Simulation summary

formula; symmetry; case; method; remark; mean phonon-defect scattering rate (0.5 THz) [ns⁻¹]; mean phonon-defect scattering rate (1 THz) [ns⁻¹]; mean phonon-defect scattering rate (1.5 THz) [ns⁻¹]; mean phonon-defect scattering rate (2 THz) [ns⁻¹]; mean phonon-defect scattering rate (3 THz) [ns⁻¹]; mean phonon-defect scattering rate (4 THz) [ns⁻¹]
ZnInGaO4; R3m; As on O's site, ordered model, (1 Ga + 3 Zn)-coordinated O site, neutral, 1 unpaired electron, 1e20 defects/cm³; HSE06 (partly with r2SCAN force constants) + T-matrix and Boltzmann transport; "the same calculation in r2SCAN missed its lab check; leaves out scattering by the defect's spin or reorientation; the real, disordered material conducts heat much less well"; 0.21; 5.4; 99; 240; 93; 92